Within DFT (r2SCAN), cubic Si3N4 (remark: doubtful: it includes the strain energy of another functional's geometry) is found to have an energy relative to the P31c structure of 163.2 meV/atom.